Crystal	Case	Theory	Remark	Initial-state O 1s binding-energy shift (relative to its element's mean in the defect-free film) [eV]	Initial-state O 1s binding-energy shift (relative to the same atom without the defect) [eV]
amorphous GaZnO_x (Ga/Zn = 5/1)	O atom (bonded to 2 Ga and 1 Zn; 3.21 Å from the defect) (the higher in shift of 2 such) at an O vacancy holding one H (charge -1; as H on metal; the missing O was bonded to 3 Ga; nearest metals Ga at 1.6 Å, Ga at 1.7 Å, Ga at 2.1 Å, Ga at 3.2 Å and Ga at 3.6 Å)	DFT-r2SCAN	not checked against measurements; a learned potential made the glass; metals trap two of the electrons; without the cell's charged background, about 0.2 eV higher per unit of positive charge; with the core hole its sign may differ	0.17	-0.08
amorphous GaZnO_x (Ga/Zn = 1/1)	O atom (bonded to 2 Ga and 1 Zn; 3.61 Å from the defect) at interstitial H (charge +1; as a hydroxyl; nearest metals Zn at 2.2 Å, Zn at 2.5 Å, Ga at 2.7 Å, Zn at 2.7 Å and Ga at 2.8 Å)	DFT-r2SCAN	not checked against measurements; a learned potential made the glass; includes a lasting rearrangement of the glass; without the cell's charged background, about 0.2 eV higher per unit of positive charge; with the core hole its sign may differ	0.23	-0.14
amorphous InZnO_x (In/Zn = 1/3)	O atom (bonded to 2 In and 2 Zn; 2.83 Å from the defect) at interstitial H (charge -1; as H on metal; nearest metals Zn at 1.6 Å, Zn at 1.7 Å, Zn at 2.7 Å, In at 2.9 Å and Zn at 3.2 Å)	DFT-r2SCAN	not checked against measurements; a learned potential made the glass; usually not the lowest form at this charge; includes a lasting rearrangement of the glass; without the cell's charged background, about 0.2 eV higher per unit of positive charge; with the core hole its sign may differ	-0.18	-0.05
a-InGaZnO (In:Ga:Zn = 1:4:1)	O atom (bonded to 2 Ga and 1 Zn; 3.08 Å from the defect) at interstitial H (charge +1; as a hydroxyl; nearest metals Ga at 2.3 Å, Ga at 2.6 Å, In at 2.7 Å, Zn at 3.0 Å and Ga at 3.2 Å)	DFT-r2SCAN	not checked against measurements; a learned potential made the glass; without the cell's charged background, about 0.2 eV higher per unit of positive charge; with the core hole its sign may differ	0.59	0.23
amorphous InZnO_x (In/Zn = 1/2)	O atom (of a hydroxyl; neighbours In at 2.12 Å (which has 6 O), In at 2.14 Å (6 O); H at 0.978 Å; 0.98 Å from the defect) at interstitial H (charge +1; as a hydroxyl; nearest metals Zn at 2.3 Å, In at 2.5 Å, In at 2.6 Å, In at 2.8 Å and In at 2.9 Å)	DFT-r2SCAN	not checked against measurements; a learned potential made the glass; without the cell's charged background, about 0.2 eV higher per unit of positive charge; with the core hole its sign may differ	0.19	0.72
a-InGaZnO (In:Ga:Zn = 5:1:6)	O atom (bonded to 2 In and 2 Zn; 2.98 Å from the defect) at an O vacancy holding two H (charge +2; as one H on metal and a hydroxyl; the missing O was bonded to 4 Zn; nearest metals Zn at 1.9 Å, Zn at 1.9 Å, Zn at 2.0 Å, Zn at 2.0 Å and Ga at 3.6 Å)	DFT-r2SCAN	not checked against measurements; a learned potential made the glass; without the cell's charged background, about 0.2 eV higher per unit of positive charge; with the core hole its sign may differ	0.17	0.01
amorphous In-Ga-Zn oxide (In:Ga:Zn = 3:2:1)	O atom (bonded to 3 In and 1 Ga; to 2 In and 1 Ga without the defect; 3.96 Å from the defect) at interstitial H (charge -1; as a hydroxyl; nearest metals Ga at 2.3 Å, Ga at 2.5 Å, In at 2.6 Å, In at 3.1 Å and In at 3.2 Å)	DFT-r2SCAN	not checked against measurements; a learned potential made the glass; metals trap two of the electrons, and in HSE06 such forms are almost never as stable as charge +1; includes a lasting rearrangement of the glass; without the cell's charged background, about 0.2 eV higher per unit of positive charge; with the core hole its sign may differ	-0.11	0.53
amorphous InGaO_x (In/Ga = 2/1)	O atom (bonded to 5 In; 2.97 Å from the defect) at interstitial H (charge +1; as a hydroxyl; nearest metals Ga at 2.6 Å, In at 2.7 Å, In at 2.8 Å, In at 2.8 Å and Ga at 3.1 Å)	DFT-r2SCAN	not checked against measurements; a learned potential made the glass; without the cell's charged background, about 0.2 eV higher per unit of positive charge; with the core hole its sign may differ	0.23	0.09
amorphous In-Ga-Zn oxide (In:Ga:Zn = 1:2:1)	O atom (bonded to 2 In and 2 Ga; 3.96 Å from the defect) at interstitial H (charge +1; as a hydroxyl; nearest metals Ga at 2.4 Å, Zn at 2.6 Å, Ga at 2.7 Å, Ga at 3.3 Å and In at 3.4 Å)	DFT-r2SCAN	not checked against measurements; a learned potential made the glass; without the cell's charged background, about 0.2 eV higher per unit of positive charge; with the core hole its sign may differ	0.28	0.08
amorphous In-Ga oxide (In:Ga = 1:1)	O atom (bonded to 1 In and 2 Ga; 3.86 Å from the defect) at an O vacancy with one H 4.3 Å away (charge -1; as H on metal; the missing O was bonded to 1 In and 2 Ga; the metals nearest to the vacant site are Ga at 1.6 Å, Ga at 1.7 Å, In at 1.8 Å, Ga at 2.7 Å and Ga at 4.2 Å)	DFT-r2SCAN	not checked against measurements; a learned potential made the glass; metals trap two of the electrons, and in HSE06 such forms are almost never as stable as charge +1; without the cell's charged background, about 0.2 eV higher per unit of positive charge; with the core hole its sign may differ	-0.31	0.02
amorphous InGaO_x (In/Ga = 1/5)	O atom (bonded to 1 In and 3 Ga; to 2 In and 1 Ga without the defect; 3.77 Å from the defect) at an O vacancy (charge +2; the missing O was bonded to 3 Ga; nearest metals Ga at 1.8 Å, Ga at 1.9 Å, Ga at 3.3 Å, Ga at 3.5 Å and Ga at 3.6 Å)	DFT-r2SCAN	not checked against measurements; a learned potential made the glass; includes a lasting rearrangement of the glass; without the cell's charged background, about 0.2 eV higher per unit of positive charge; with the core hole its sign may differ	0.58	1.17
amorphous InGaO_x (In/Ga = 1/2)	O atom (bonded to 1 In and 2 Ga; 2.72 Å from the defect) at an O vacancy holding two H (charge +2; as one H on metal and a hydroxyl; the missing O was bonded to 3 Ga; nearest metals Ga at 1.8 Å, Ga at 2.3 Å, Ga at 2.7 Å, Ga at 3.0 Å and Ga at 3.0 Å)	DFT-r2SCAN	not checked against measurements; a learned potential made the glass; without the cell's charged background, about 0.2 eV higher per unit of positive charge; with the core hole its sign may differ	0.14	0.06
a-InGaZnO (In:Ga:Zn = 2:1:3)	O atom (bonded to 3 In; to 3 In and 1 Zn without the defect; 3.31 Å from the defect) at an O vacancy (charge +2; the missing O was bonded to 3 In and 1 Zn; nearest metals Zn at 2.1 Å, In at 2.2 Å, In at 2.4 Å, In at 2.6 Å and In at 3.5 Å)	DFT-r2SCAN	not checked against measurements; a learned potential made the glass; includes a lasting rearrangement of the glass; without the cell's charged background, about 0.2 eV higher per unit of positive charge; with the core hole its sign may differ	-0.57	-0.08
amorphous In-Ga-Zn oxide (In:Ga:Zn = 10:1:1)	O atom (bonded to 4 In; 3.27 Å from the defect) at an O vacancy (charge +2; the missing O was bonded to 4 In; nearest metals In at 2.1 Å, In at 2.2 Å, In at 2.5 Å, In at 2.7 Å and In at 3.0 Å)	DFT-r2SCAN	not checked against measurements; a learned potential made the glass; includes a lasting rearrangement of the glass; without the cell's charged background, about 0.2 eV higher per unit of positive charge; with the core hole its sign may differ	0.20	0.16
a-Ga2O3	O atom (bonded to 3 Ga; to 4 Ga without the defect; 3.60 Å from the defect) at an O vacancy (charge 0; the missing O was bonded to 4 Ga; nearest metals Ga at 2.0 Å, Ga at 2.1 Å, Ga at 2.3 Å, Ga at 2.3 Å and Ga at 3.1 Å)	DFT-r2SCAN	not checked against measurements; a learned potential made the glass; with the core hole its sign may differ	-0.24	0.10
a-InGaZnO (In:Ga:Zn = 2:3:1)	O atom (bonded to 1 In and 2 Ga; 3.55 Å from the defect) at interstitial H (charge -1; as H on metal; nearest metals Ga at 1.7 Å, In at 2.2 Å, Ga at 2.8 Å, Zn at 2.9 Å and In at 3.0 Å)	DFT-r2SCAN	not checked against measurements; a learned potential made the glass; usually not the lowest form at this charge; includes a lasting rearrangement of the glass; without the cell's charged background, about 0.2 eV higher per unit of positive charge; with the core hole its sign may differ	-0.23	-0.21
a-InGaZnO (In:Ga:Zn = 3:1:1)	O atom (bonded to 3 In and 1 Ga; 3.63 Å from the defect) at interstitial H (charge -1; as a hydroxyl; nearest metals Ga at 2.5 Å, In at 2.6 Å, In at 2.6 Å, Ga at 2.6 Å and In at 3.1 Å)	DFT-r2SCAN	not checked against measurements; a learned potential made the glass; metals trap two of the electrons, and in HSE06 such forms are almost never as stable as charge +1; without the cell's charged background, about 0.2 eV higher per unit of positive charge; with the core hole its sign may differ	0.27	0.53
a-InGaZnO (In:Ga:Zn = 1:3:6)	O atom (neighbours Ga at 1.90 Å (which has 4 O), Zn at 2.02 Å (4 O), In at 2.10 Å (5 O), Zn at 2.41 Å (5 O); 2.47 Å from the defect) at an O vacancy (charge 0; the missing O was bonded to 1 In, 1 Ga and 2 Zn; nearest metals Zn at 1.6 Å, Zn at 1.7 Å, In at 2.2 Å, Ga at 2.4 Å and Zn at 2.8 Å)	DFT-r2SCAN	not checked against measurements; a learned potential made the glass; with the core hole its sign may differ	0.11	0.45
amorphous InZnO_x (In/Zn = 1/5)	O atom (bonded to 1 In and 3 Zn; 3.07 Å from the defect) at an O vacancy holding one H (charge +1; as H on metal; the missing O was bonded to 1 In and 3 Zn; nearest metals Zn at 2.0 Å, Zn at 2.2 Å, In at 2.6 Å, Zn at 2.7 Å and Zn at 3.2 Å)	DFT-r2SCAN	not checked against measurements; a learned potential made the glass; without the cell's charged background, about 0.2 eV higher per unit of positive charge; with the core hole its sign may differ	0.37	0.28
amorphous GaZnO_x (Ga/Zn = 1/5)	O atom (bonded to 1 Ga and 3 Zn; 3.39 Å from the defect) at interstitial H (charge +1; as a hydroxyl; nearest metals Zn at 2.4 Å, Zn at 2.6 Å, Zn at 3.1 Å, Ga at 3.1 Å and Zn at 3.1 Å)	DFT-r2SCAN	not checked against measurements; a learned potential made the glass; without the cell's charged background, about 0.2 eV higher per unit of positive charge; with the core hole its sign may differ	-0.05	0.03
amorphous GaZnO_x (Ga/Zn = 2/1)	O atom (bonded to 3 Ga and 1 Zn; to 2 Ga and 1 Zn without the defect; 3.05 Å from the defect) at an O vacancy (charge 0; the missing O was bonded to 2 Ga and 1 Zn; nearest metals Ga at 1.4 Å, Zn at 1.7 Å, Ga at 1.8 Å, Zn at 3.3 Å and Ga at 3.5 Å)	DFT-r2SCAN	not checked against measurements; a learned potential made the glass; with the core hole its sign may differ	-0.14	0.00
amorphous InZnO_x (In/Zn = 5/1)	O atom (bonded to 2 In and 1 Zn; 3.57 Å from the defect) at interstitial H (charge +1; as a hydroxyl; nearest metals In at 2.6 Å, In at 2.7 Å, In at 2.8 Å, In at 2.9 Å and In at 3.1 Å)	DFT-r2SCAN	not checked against measurements; a learned potential made the glass; without the cell's charged background, about 0.2 eV higher per unit of positive charge; with the core hole its sign may differ	-0.44	0.11
amorphous InGaZnO4 of low density (5.53 g/cm³)	O atom (bonded to 3 Ga; 3.93 Å from the defect) at an O vacancy holding one H (charge -1; as H on metal; the missing O was bonded to 1 Ga and 2 Zn; nearest metals Zn at 1.2 Å, Zn at 1.8 Å, Ga at 1.9 Å, Zn at 3.3 Å and Ga at 3.8 Å)	DFT-r2SCAN	not checked against measurements; a learned potential made the glass; it may ionize in a larger cell; metals trap two of the electrons, and in HSE06 such forms are almost never as stable as charge +1; without the cell's charged background, about 0.2 eV higher per unit of positive charge; with the core hole its sign may differ	-0.16	-0.01
amorphous Ga-Zn oxide (Ga:Zn = 1:2)	O atom (bonded to 3 Ga; 3.54 Å from the defect) at interstitial H (charge +1; as a hydroxyl; nearest metals Zn at 2.5 Å, Ga at 2.5 Å, Zn at 2.6 Å, Zn at 2.9 Å and Zn at 3.1 Å)	DFT-r2SCAN	not checked against measurements; a learned potential made the glass; without the cell's charged background, about 0.2 eV higher per unit of positive charge; with the core hole its sign may differ	0.95	0.04
amorphous In-Ga-Zn oxide (In:Ga:Zn = 1:3:2)	O atom (bonded to 1 In, 1 Ga and 1 Zn; 3.44 Å from the defect) at interstitial H (charge -1; as a hydroxyl; nearest metals Zn at 2.3 Å, Zn at 2.4 Å, Ga at 2.6 Å, In at 2.6 Å and In at 3.0 Å)	DFT-r2SCAN	not checked against measurements; a learned potential made the glass; metals trap two of the electrons, and in HSE06 such forms are almost never as stable as charge +1; without the cell's charged background, about 0.2 eV higher per unit of positive charge; with the core hole its sign may differ	-0.30	0.04
a-InGaZnO (In:Ga:Zn = 4:2:3)	O atom (bonded to 1 In, 1 Ga and 1 Zn; 3.67 Å from the defect) at an O vacancy holding one H (charge -1; as H on metal; the missing O was bonded to 2 In and 1 Ga; nearest metals In at 1.8 Å, In at 1.8 Å, Ga at 2.1 Å, In at 3.1 Å and Ga at 3.2 Å)	DFT-r2SCAN	not checked against measurements; a learned potential made the glass; it may ionize in a larger cell; metals trap two of the electrons, and in HSE06 such forms are almost never as stable as charge +1; without the cell's charged background, about 0.2 eV higher per unit of positive charge; with the core hole its sign may differ	-0.46	-0.16
a-InGaZnO (In:Ga:Zn = 4:1:1)	O atom (bonded to 3 In and 1 Ga; 2.57 Å from the defect) at interstitial H (charge -1; as H on metal; nearest metals In at 1.9 Å, In at 2.0 Å, In at 2.7 Å, In at 2.9 Å and In at 3.5 Å)	DFT-r2SCAN	not checked against measurements; a learned potential made the glass; usually not the lowest form at this charge; without the cell's charged background, about 0.2 eV higher per unit of positive charge; with the core hole its sign may differ	0.15	-0.09